Simulation summary

Co4PtNi [No. 25], (110) slab, 8.2 Å slab
functional: LDA
work function φ: 5.36 eV

CsRbAuP [No. 40], (010) slab, 7.6 Å slab
functional: r2SCAN+D4
work function φ: 1.68 eV

LaRuCoB2 [No. 119], (100) slab, 5.6 Å slab
functional: r2SCAN
work function φ: 3.98 eV

NiSn3 [No. 176], (10-10) slab, 12.2 Å slab
functional: PBEsol
work function φ: 4.24 eV

HfTi2O [Cmmm], (100) surface, 4.6 Å film
functional: r2SCAN
work function φ: 3.87 eV

In2Sb4Se4Te5, germanium-for-antimony substitution (site 2 of 4) in a sheet, site fraction 1/8
functional: HSE06
remark: doubtful: the cells may differ in a second way, such as a distortion that only some of them made, so their differences needn't come from the stated change
work function φ: 5.26 eV

Ni3GeSi [No. 187], (11-20) slab, 5.7 Å slab
functional: r2SCAN
work function φ: 4.88 eV

TiNbSi4 [No. 12], (001) slab, 14.3 Å slab
functional: PBEsol
work function φ: 4.45 eV

W6Ag, (110) film, about 8 Å thick ({521} on the underlying cubic axes), with Re for the outermost W
functional: vdW-DF2
work function φ: 4.71 eV

Mn2Ge [I4/mmm], (100) surface, 8.8 Å film
functional: PBEsol
work function φ: 4.35 eV

SnTaVS6 [No. 8], 2D slab, 1-layer-thick film
functional: MS-B86bl
remark: doubtful
work function φ: 5.83 eV

Ti2Ge, film with its surfaces parallel to the (10-10) planes, thickness ≈ 12 Å, W substituted for the outermost Ti
functional: HISS+SOC
remark: doubtful: this k-mesh is coarse for a metal
work function φ: 4.52 eV

ZrIrCoZn [No. 216], (110) slab, 4.3 Å slab
functional: r2SCAN
work function φ: 3.95 eV

Fe2CoNi3 [No. 65], (010) slab, 20.9 Å slab
functional: HSE06
work function φ: 4.44 eV

Ti3Ni3GeSi2, (10-10) film, about 10 Å thick (on the ordered crystal's own axes), with V for the outermost Si
functional: HSE06
work function φ: 3.43 eV

Ta2NbAl2, (100) film, about 14 Å thick (on the ordered crystal's own axes), with In for the outermost Al
functional: PBEsol
work function φ: 4.43 eV

LaIrRhSb2 [No. 129], (100) slab, 4.6 Å slab
functional: r2SCAN
work function φ: 3.70 eV

Ba2As [No. 225], (110) slab, 10.9 Å slab
functional: PBEsol
work function φ: 2.37 eV

V7Rh [No. 139], (100) slab, 8.4 Å slab
functional: r2SCAN
work function φ: 4.71 eV

TiNi2Al5, film with its surfaces parallel to the (100) planes, thickness ≈ 8 Å, indices referred to the ordered cell, Ru substituted for the outermost Al
functional: r2SCAN
work function φ: 4.68 eV

CoCuAl5 [No. 160], (11-20) slab, 4.2 Å slab
functional: PBEsol
work function φ: 4.33 eV

LaPt2SnP [P4/nmm], (110) surface, 4.5 Å film
functional: PBEsol
work function φ: 4.08 eV

WFe2Ni [No. 119], (100) slab, 3.6 Å slab
functional: r2SCAN
work function φ: 4.52 eV

WRu5 [No. 189], (10-10) slab, 16.3 Å slab
functional: TM
work function φ: 4.53 eV

Au2Ag3 [No. 12], (001) slab, 13.6 Å slab
functional: PBEsol
work function φ: 4.38 eV

SrMg4 [I4/m], (110) surface, 15.2 Å film
functional: HISS
work function φ: 3.73 eV

HfPtCuIn [No. 216], (110) slab, 9.1 Å slab
functional: PBEsol
work function φ: 4.30 eV

Ti6Sn2O [No. 164], (0001) slab, 18.9 Å slab
functional: HSE06
work function φ: 4.31 eV

TaCoTe2 [No. 14], 2D slab, number of layers: 2
functional: HSEsol
work function φ: 4.68 eV

PtSn2 [No. 14], (001) slab, 12.0 Å slab
functional: r2SCAN
work function φ: 4.37 eV

Pt4PdZn5 [No. 123], (110) slab, 8.0 Å slab
functional: r2SCAN
work function φ: 4.64 eV

YbAuSb, (10-10) film, about 8 Å thick, with Cu for the outermost Au
functional: PBEsol
work function φ: 4.09 eV